| crystal | symmetry | theory | formation energy [eV per atom] |
|---|---|---|---|
| Ru2GeSi | P2_1 | PET-MAD-S 1.6+D3(BJ) (machine-learned potential) | -0.48 |